{"formula": "ordered SrPbSTe₀.₅Se₀.₅", "sg": "Pm", "xc": "r²SCAN", "mixing energy relative to SrPbSSe and SrPbSTe in the R3m structure [meV atom⁻¹]": 12.55}
{"formula": "ordered SrPbSTe₀.₂₅Se₀.₇₅", "sg": "R3m", "xc": "GGA-PBEsol", "mixing energy relative to SrPbSSe and SrPbSTe in the R3m structure [meV atom⁻¹]": 9.376, "hole effective mass (harmonic mean over directions) [m0]": 0.355}
{"formula": "Sr4Pb4S4Te3Se", "sg": "R3m", "xc": "HSE", "mixing energy relative to SrPbSSe and SrPbSTe in the R3m structure [meV atom⁻¹]": 8.333}